Calculated properties

At the HSE06+D3 level, Bi3O6Y (R3m) shows a magnetic moment per atom of 0.0 μB per atom.

According to r2SCAN+rVV10, GeO6Sn2 (P2_1/c) has a cell volume per atom of 11 Å³ per atom.